{"compound": "tetragonal Li4SrN2", "space_group": "I41/amd", "system": "temperature: 600, bands: hse06, doping: 20", "method": "Boltzmann transport at a constant relaxation time (r²SCAN's bands fitted to HSE06's, with spin-orbit coupling)", "n-type Seebeck coefficient S (CRTA, n = 10²⁰ cm⁻³, T = 600 K) [μV/K]": -87, "inertial (conductivity) effective mass at 600 K with 10²⁰ electrons/cm³ [m_0]": 0.35, "Fermi surface complexity factor at 600 K for an electron concentration of 10²⁰ cm⁻³": 0.9, "maximum n-type power factor at 600 K (τ = 10 fs) [μW/(cm K²)]": 6.3, "best-axis power factor S²σ at optimal electron doping at 600 K for a relaxation time of 10 fs [μW/(cm K²)]": 7.3, "n-type power factor anisotropy at 600 K (best-axis peak over worst-axis value at the same doping)": 1.2}